Calculated properties

Sb_Si at the (131) twin boundary in C54 TiSi2 (one solute per 0.73 nm² of boundary, lattice parameters ordered a < b < c) was studied in RPBE (remark: not checked against measurements), where its minimum segregation energy over all sites, relative to a substitutional site in bulk TiSi2 (negative if bound) equals -0.03 eV.